Simulation summary

We ran PET-OMAD-S (machine-learned potential) on Ba2Ag2Al (space group Immm, no. 71) and found that its formation energy is -0.20 eV atom⁻¹.